DFT results

cubic Al₃Sc (Pm3̄m), freestanding (111) thin film (t = 0.71 nm), thickness: 3 atomic layers, top-side adsorbate: ordered F at 3.5 atoms/nm², temperature: 300 K, transport direction: [12̄1] | RPBE on rescaled r2SCAN geometries (remark: not checked against measurements; for the clean film: very sensitive to the Fermi level) | ballistic conductance ratio G/G_clean (same crystallographic direction): 0.962
zincblende GaAs (F4̄3m), nearest-neighbor Zn_Ga–O_As pair, most favourable atomic arrangement for each defect charge | DFT-HSE06 | ΔE^f (q = 0, hydrostatic, ΔV/V0 = -1.5%): -116 meV | ΔE^f (q = 0, hydrostatic, ΔV/V0 = +1.5%): 107 meV | change in defect formation energy at -2% biaxial strain in the (001) plane, most favorable orientation, charge state 0: -200 meV | change in defect formation energy at +2% biaxial strain in the (001) plane, most favorable orientation, charge state 0: 144 meV | strain-induced shift in formation energy for the lowest-energy defect orientation, uniaxial stress along [110], -1% strain, q = 0: -74 meV | strain-induced shift in formation energy for the lowest-energy defect orientation, uniaxial stress along [110], +1% strain, q = 0: 7 meV
gas-phase reaction of Ta(N(CH₃)₂)5 with CH₃OH to form Ta(N(CH₃)₂)4(CH₃O) and HN(CH₃)₂ | ωB97M-V//ωB97X-D3(BJ) | Eckart-barrier tunneling enhancement factor at the highest saddle point at 100 °C: 1 | Eckart-barrier tunneling enhancement factor at the highest saddle point at 200 °C: 1 | Eckart-barrier tunneling enhancement factor at the highest saddle point at 300 °C: 1 | Eckart-barrier tunneling enhancement factor at the highest saddle point at 400 °C: 1
GaN with dual cation substitution by Zn (12.5%) and Sn (12.5%) in the layered-hexagonal (h-BN-type) phase, layers held planar, cell and ions relaxed to zero stress, single Ga₃₆Zn₆Sn₆N₄₈ SQS cell | r2SCAN+rVV10 (remark: not checked against measurements) | a: 3.351 angstrom | unit-cell parameter c: 4.774 angstrom
monoclinic (P21/c) ZrO2 with Tm on 6.25% of the cation sites and compensating vacancies on 1.56% of the O sites, stress-free, one quasi-random Zr30Tm2O63 cell | r2SCAN+rVV10 | mean static k value at fixed strain: 19.4 | lowest principal clamped static permittivity ε^S: 16.1 | intermediate principal value of the clamped static dielectric tensor: 20.4 | largest eigenvalue of the static dielectric tensor at fixed strain: 21.8
β-PbF₂(111) slab, reaction Pb* + CO(g) → Pb(CO)* at a top Pb atom (originally bonded to 7 F), 1.35 nm² supercell | RPBE//r2SCAN+rVV10 (remark: not checked against measurements; a state may be metastable) | ΔE of ligand uptake: 2.61 eV
cubic ZnS, nearest-neighbor Hᵢ–V_Zn pair, defect charge -1, point group C3v | PBEsol at r2SCAN's lattice | d(H–S) at the defect (64-atom host supercell, 1 k-point): 1.381 angstrom
bare β-Si3N4(10-10), surface N atom (bonded to 4 Si; 1.9 Å below the adsorbate-free surface's top heavy atom) beside intact adsorbed aniline, coverage 0.76 per nm² | PBEsol ΔSCF on r2SCAN+rVV10 geometries (remark: its lab check passed, but had no case like this; at best metastable, as a reacted form is lower; a bond of the surface opens) | N 1s BE (vs. E_vac of the adsorbate-free surface, one-point calibration to experiment): 404.28 eV | N 1s CLS relative to the substrate component: 0.62 eV